Computed values

compound & case & functional & remark & mean initial-state O 1s binding-energy shift (relative to the same atoms without the defect) [eV] \\
\hline
amorphous InGaZnO4 & 13 non-hydroxyl O atoms (those within 4 Å of the defect) at interstitial H (charge +1; as a hydroxyl; nearest metals Zn at 2.4 Å, In at 2.7 Å, In at 2.9 Å, Zn at 2.9 Å and In at 2.9 Å) & r2SCAN meta-GGA & not checked against measurements; a learned potential made the glass; includes a lasting rearrangement of the glass; without the cell's charged background, about 0.2 eV higher per unit of positive charge & -0.05 \\